When the point defect Nᵢ in Ni₂TiZr₂ (space group Pnnm) is calculated with DFT-r2SCAN, the binding energy of an extra nitrogen atom to the host lattice is 4.39 eV, the excess volume of the cell with one added N atom over the pristine cell is 0.9 Å3 and the ΔM_tot of the cell on adding one N atom is 0.00 Bohr magnetons. When As₂LaLi₃ (space group P3̄m1) is calculated with r²SCANh, the magnetic moment is 0.00 μB per atom. We ran DFT-r2SCAN on CaIn2Pb4 (space group P-1) and found that its heat of formation is -0.18 eV/atom. When Al₂MgTe₄ (space group P3̄m1) is calculated with DFT-r2SCAN, the heat of formation is -0.68 eV/atom. When BIr₃ (space group P6₃/mmc) is calculated with DFT-r2SCAN, the volume is 12.4 Å3/atom. When Bi₂CsK₂O₆Sc (space group P3̄) is calculated with DFT-r2SCAN, the bulk modulus K is 39 GPa. When lithium borocarbide (space group P6̄m2) is calculated with DFT-r2SCAN, the bulk modulus K is 158 GPa. We ran DFT-r2SCAN on a (101̄7)-oriented AgIrO₂ surface (space group R3̄m) (remark: may be polar) and found that its specific surface energy is 1.08 J m-2. We ran DFT-HSE06 on MgVO2 (space group Fd-3m) and found that its magnetic moment is 0.00 μB per atom. We ran r²SCAN+rVV10 on BeMgTe₂ (space group Pca2₁) and found that its magnetic moment is 0.00 μB per atom. When La3TiSb5 (space group P63/mcm) (compare: elements) is calculated with RPBE, the V_RPBE is 28.79 Å3/atom and the RPBE formation energy is -0.987 eV/atom. We ran DD-RSH-CAM on GaO₃Tl (space group P6₃/mmc) (against: water) and found that its theoretical fundamental gap at the DD-RSH-CAM level is 2.61 eV. When B₆Sc₃Si (space group Pmma) is calculated with DFT-PBEsol, the heat of formation is -0.75 eV/atom. When AuBTaTi (space group Cmcm) is calculated with DFT-PBEsol, the magnetic moment is 0.00 μB per atom. We ran DFT-r2SCAN on B₁₁Ba₄FO₂₀ (space group Cmc2₁) and found that its heat of formation is -2.90 eV/atom. When a (110)-oriented tetragonal perovskite O₃PbV surface is calculated with DFT-r2SCAN, the specific surface energy is 0.74 J m-2. We ran DFT-r2SCAN on a (101)-oriented Hf₂KN₃ surface (space group I4/mmm) and found that its valence band maximum below the vacuum level is 3.19 eV. When indium sesquiselenide (space group P31m) (spin-restricted) is calculated with r²SCAN+rVV10, the ρ is 5.62 g/cm^3 and the cohesive energy Ec is 3.31 eV/atom. When In2Se3 (hexagonal) is measured, the density is 5.8 g/cm³ (298 K). When In2Se3 (phase not stated) is measured, the cohesive energy is 3.05 eV per atom (heats of formation). When CuN₂Ni₆Zn (space group Pm3̄m) is calculated with DFT-r2SCAN, the shear modulus is 67 GPa and the Young's modulus of elasticity is 183 GPa. We ran r²SCAN+rVV10 on AlN₁₁P₆ (space group C2/m) and found that its magnetic moment is 0.00 μB per atom. When B₆Co₁₂La (space group R3̄m) is calculated with DFT-r2SCAN, the magnetic moment is 0.50 μB per atom. Experiment gives it a saturation moment per atom of 0.285 μB (4 K, at 2 T). We ran DFT-HSE06 on Al₂₃B₈N₃₂Sn (space group P1) and found that its theoretical band-gap energy (incl. SOC) is 1.83 eV. When CdBe2S3 (space group Cmc21) is calculated with DFT-r2SCAN, the ρ is 3.61 g/cm^3, the decomposition energy ΔEd (compound minus competing phases) is 28 meV atom⁻¹ and the cohesive energy Ec is 3.98 eV/atom. We ran DFT-r2SCAN on Zr2CdO (space group P63/mmc) and found that its shear modulus is 60 GPa and its Young's modulus of elasticity is 155 GPa.